1. ZnCdSSe in R3m, rhombohedral, Al-for-Zn substitution (next to 4 S), 1 of 8 replaced: PBE+D4 (remark: doubtful: it includes the strain energy of another functional's geometry) substitution energy 0.47 eV
2. L11 CuNi in R-3m, rhombohedral, neutral H interstitial, copper-rich, 32 atoms/cell: r2SCAN (remark: doubtful: the cells may be in different spin or electronic states, so their differences needn't come from the stated change) defect formation energy -0.10 eV